Calculated properties

BeCu<sub>2</sub>GeS<sub>4</sub> in C2; r²SCAN; volume 17.1 Å^3/atom
Mn<sub>3</sub>SeTe<sub>3</sub>Zn in P3m1; PBEsol+DMFT; largest local d moment surviving at long times in the paramagnet 4.840 μ_B; highest instantaneous on-site magnetic moment of the d electrons 4.856 μ_B
C<sub>3</sub>Hf<sub>5</sub>SiTa in P3m1; revTPSS; reflectance R at λ = 589 nm 54.77 %; real part of the complex refractive index at 589 nm 3.224; extinction coefficient at 589 nm 3.266; real part of the complex refractive index at 193 nm 1.579; extinction coefficient at 193 nm 1.982
KReBr6 in R-3; OFR2 (remark: doubtful: it includes the strain energy of another functional's geometry); E<sub>form</sub> -0.86 eV per atom
Al<sub>5</sub>NiRu<sub>4</sub> in P3m1; r²SCAN; E<sub>form</sub> -0.24 eV per atom
PbSb<sub>2</sub>SrZn in Cmc2<sub>1</sub>; PET-MAD-S 1.6 (machine-learned potential); lowest q = 0 optical phonon frequency ν<sub>opt</sub> (minus sign if imaginary) 38.66 cm-1
W2MoSe6 in P-6m2, -1.5% biaxial strain in the (0001) plane; SCAN; m<sub>e</sub>* 0.51 m_e
Ge<sub>2</sub>HfSi in Amm2; WC; volume 21.6 Å^3/atom
Cl<sub>6</sub>CoRh in R-3, at 3 GPa; rMS-RPBEl; volume 20.2 Å^3/atom
Ag<sub>3</sub>BiInSn in R3; GGA-PBEsol; volume 21.8 Å^3/atom
ordered Sb<sub>3</sub>Te<sub>0.5</sub>Se<sub>1.5</sub> in Pm, under biaxial strain of +2.4% in the (100) plane; WC; electronic density of states near the Fermi level (within about 0.2 eV) 0.414 states/eV per atom
Cl<sub>4</sub>Si in C2/c; HSE06+D3 (remark: doubtful: two programs disagree under rev-vdW-DF2); volume 31.3 Å^3/atom
Ir<sub>2</sub>Sc<sub>4</sub>Zn in R-3m; PET-OMat-S (machine-learned potential) (remark: without LO-TO splitting); top zone-centre optical mode 259 cm-1
Ir<sub>2</sub>MgSe<sub>6</sub> in Cmmm; r²SCAN; electronic density of states near the Fermi level (within about 0.4 eV) 0.797 states/eV per atom
Y4AuAl3 in Pmm2; r²SCAN; mass density 5.351 g/cm3; average nearest-neighbor distance 2.910 Å; unit-cell edge length a 3.890 Å; unit-cell edge length b 4.426 Å; unit-cell edge length c 11.42 Å; Au-site bond length averaged over the 9 nearest neighbours 3.017 Å
RbCdCl2Br in P4/mmm, +2% uniaxial strain along [001]; r2SCAN0; volume 30.1 Å^3/atom